Simulation summary

We ran r²SCAN on PuCs5O6 (C2/m, no. 12) and found that its single-crystal elastic constant C46 is -3.1 GPa. When InSc3Se (P21/m, no. 11) is calculated with r²SCAN, the single-crystal elastic constant C46 is -7.6 GPa.